When the etch step *NH2 + *NH → *N + NH3(g) (NH3 forming from NH2 and a neighbouring NH; once the site has reacted with 3 HBr) on bare β-Mo2N(001) (1.44 nm² cell) is calculated with r2SCAN+rVV10 (remark: not checked against measurements; other bonds change too; r2SCAN+rVV10's magnetism here may be an artefact; the initial surface may have a lower form; the surface is metastable, as it has a lower form), the E_act is 1.83 eV.
We ran HSE06-D3(BJ)//r2SCAN+rVV10 on the reaction Co* + 2 Cl* + Hdmae(g) → Co vacancy + CoCl(dmae)(g) + HCl(g) (dmae = 2-dimethylaminoethoxide) at a top Co atom (originally bonded to 5 Cl) on CoCl2(10-14) (1.49 nm² cell) (remark: r2SCAN+rVV10 missed its lab check on which materials etch; its electronic state is in doubt) and found that its energy change of the overall reaction per etched atom is 3.01 eV.